HSE06+D3 predicts that In3Al3SeSTe4 (Cm) has an excess enthalpy over a mechanical mixture of Cm In3Al3S2Te4 and Cm In3Al3Se2Te4 of 0.386 meV atom⁻¹.